Simulation summary

crystal, system, theory, remark, result
amorphous ternary oxide containing indium and zinc in a mole ratio of 5 to 1, "In atom (bonded to 6 O; 3.64 Å from the defect) (the lower in coupling of 2 such) at an O vacancy (charge 0; the missing O was bonded to 3 In; nearest metals In at 1.6 Å, In at 1.9 Å, In at 2.1 Å, In at 3.6 Å and In at 3.6 Å)", r²SCAN, "such values missed their lab check, which had only other elements; a learned potential made the glass", ¹¹⁵In NQCC (C_Q) 126 MHz; asymmetry parameter of the nuclear quadrupole interaction 0.77
a-InGaZnO (In:Ga:Zn = 3:1:1), "In atom (with a share of the trapped electrons; neighbours O at 2.13, 2.19, 2.19 and 2.22 Å; nearest metal In at 3.01 Å; 1.68 Å from the defect) at an O vacancy (charge 0; the missing O was bonded to 3 In; nearest metals In at 1.7 Å, In at 1.9 Å, In at 2.0 Å, In at 3.6 Å and Zn at 3.7 Å)", HSE06 on r2SCAN geometries, "such values missed their lab check, which had only other elements; a learned potential made the glass", ¹¹⁵In NQCC (C_Q) -182 MHz; asymmetry parameter of the nuclear quadrupole interaction 0.22
amorphous In-Ga-Zn oxide (In:Ga:Zn = 1:1:2), "In atom (bonded to 6 O at 2.11 to 2.32 Å), defect-free, quenched sample 7", LAK on r2SCAN geometries, "such values missed their lab check, which had only other elements; a learned potential made the glass", ¹¹⁵In NQCC (C_Q) 195 MHz
a-InGaZnO (In:Ga:Zn = 2:1:3), "In atom (bonded to 5 O at 2.06 to 2.24 Å), defect-free, melt-quenched sample 4", r2SCAN with semicore states, "such values missed their lab check, which had only other elements; a learned potential made the glass", ¹¹⁵In NQCC (C_Q) -289 MHz
a-InGaZnO (In:Ga:Zn = 2:1:1), "In atom (bonded to 5 O; 3.36 Å from the defect) at interstitial H (charge -1; as a hydroxyl; nearest metals Zn at 2.4 Å, Zn at 2.4 Å, Ga at 2.8 Å, In at 2.9 Å and Ga at 3.0 Å)", HSE06 on r2SCAN geometries, "such values missed their lab check, which had only other elements; a learned potential made the glass; it may ionize in a larger cell; metals trap two of the electrons, and in HSE06 such forms are almost never as stable as charge +1", ¹¹⁵In NQCC (C_Q) 156 MHz
amorphous ternary oxide containing indium and gallium in a mole ratio of 3 to 1, "In atom (bonded to 6 O at 2.11 to 2.45 Å), defect-free, melt-quenched sample 6", r2SCAN with semicore states, "such values missed their lab check, which had only other elements; a learned potential made the glass", ¹¹⁵In NQCC (C_Q) 210 MHz
amorphous ternary oxide containing indium and zinc in a mole ratio of 2 to 1, "In atom (bonded to 6 O at 2.14 to 2.28 Å) (the higher in coupling of 2 such), defect-free, melt-quenched sample 6", LAK on r2SCAN geometries, "such values missed their lab check, which had only other elements; a learned potential made the glass", ¹¹⁵In NQCC (C_Q) 185 MHz
a-InGaZnO (In:Ga:Zn = 1:4:1), "In atom (bonded to 5 O; 3.93 Å from the defect) at an O vacancy (charge 0; the missing O was bonded to 3 Ga; nearest metals Ga at 1.5 Å, Ga at 1.7 Å, Ga at 2.5 Å, Ga at 3.3 Å and Ga at 3.5 Å)", r²SCAN, "such values missed their lab check, which had only other elements; a learned potential made the glass", ¹¹⁵In NQCC (C_Q) 116 MHz; asymmetry parameter of the nuclear quadrupole interaction 0.81
amorphous ternary oxide containing indium and gallium in a mole ratio of 1 to 1, "In atom (bonded to 6 O; 2.80 Å from the defect) at two interstitial H from a split H2 (charge 0; as one H on metal and a hydroxyl; the metals nearest to either H are In at 1.8 Å, Ga at 2.3 Å, In at 2.7 Å, In at 2.7 Å and In at 2.8 Å)", HSE06 on r2SCAN geometries, "such values missed their lab check, which had only other elements; a learned potential made the glass", ¹¹⁵In NQCC (C_Q) 120 MHz
amorphous In-Ga-Zn oxide (In:Ga:Zn = 1:3:6), "In atom (bonded to 5 O at 2.05 to 2.24 Å), defect-free, quenched sample 6", LAK on r2SCAN geometries, "such values missed their lab check, which had only other elements; a learned potential made the glass", ¹¹⁵In NQCC (C_Q) -150 MHz
a-InGaZnO (In:Ga:Zn = 2:3:1), "In atom (with a share of the trapped electrons; neighbours O at 2.13, 2.16, 2.41 and 2.50 Å; nearest metal In at 2.92 Å; 2.57 Å from the defect) at interstitial H (charge -1; as a hydroxyl; nearest metals Ga at 2.4 Å, Ga at 2.5 Å, In at 2.6 Å, Ga at 2.7 Å and In at 2.9 Å)", LAK on r2SCAN geometries, "such values missed their lab check, which had only other elements; a learned potential made the glass; it may ionize in a larger cell; metals trap two of the electrons, and in HSE06 such forms are almost never as stable as charge +1", ¹¹⁵In NQCC (C_Q) 268 MHz; asymmetry parameter of the nuclear quadrupole interaction 0.85
a-InGaZnO (In:Ga:Zn = 1:1:4), "In atom (neighbours O at 2.06, 2.15, 2.23, 2.23 and 2.39 Å; H at 1.83 Å; nearest metal Zn at 3.03 Å; 1.83 Å from the defect) at interstitial H (charge -1; as H on metal; nearest metals In at 1.8 Å, In at 2.1 Å, Zn at 2.2 Å, Zn at 2.4 Å and Zn at 3.2 Å)", HSE06 on r2SCAN geometries, "such values missed their lab check, which had only other elements; a learned potential made the glass; usually not the lowest form at this charge; the sign means little, as η is near 1", ¹¹⁵In NQCC (C_Q) -302 MHz; asymmetry parameter of the nuclear quadrupole interaction 0.90
amorphous In2O3, "In atom (bonded to 6 O at 2.09 to 2.37 Å) (the higher in coupling of 2 such), defect-free, melt-quenched sample 7", r2SCAN with semicore states, "such values missed their lab check, which had only other elements; a learned potential made the glass", ¹¹⁵In NQCC (C_Q) -233 MHz
a-InGaZnO (In:Ga:Zn = 10:1:1), "In atom (bonded to 5 O; 3.65 Å from the defect) at interstitial H (charge -1; as H on metal; nearest metals In at 1.8 Å, Zn at 2.2 Å, In at 2.8 Å, In at 3.2 Å and In at 3.2 Å)", HSE06 on r2SCAN geometries, "such values missed their lab check, which had only other elements; a learned potential made the glass; usually not the lowest form at this charge; includes a lasting rearrangement of the glass", ¹¹⁵In NQCC (C_Q) 340 MHz
amorphous ternary oxide containing indium and gallium in a mole ratio of 1 to 5, "In atom (bonded to 6 O at 2.08 to 2.57 Å), defect-free, melt-quenched sample 3", LAK on r2SCAN geometries, "such values missed their lab check, which had only other elements; a learned potential made the glass", ¹¹⁵In NQCC (C_Q) -186 MHz
a-InGaZnO (In:Ga:Zn = 2:1:2), "In atom (bonded to 6 O; to 5 O without the defect; 3.57 Å from the defect) at an O vacancy holding two H (charge 0; as two H on metals; the missing O was bonded to 1 In, 1 Ga and 1 Zn; nearest metals Ga at 1.7 Å, Zn at 2.1 Å, In at 2.2 Å, Zn at 3.4 Å and Ga at 3.5 Å)", HSE06 on r2SCAN geometries, "such values missed their lab check, which had only other elements; a learned potential made the glass", ¹¹⁵In NQCC (C_Q) 206 MHz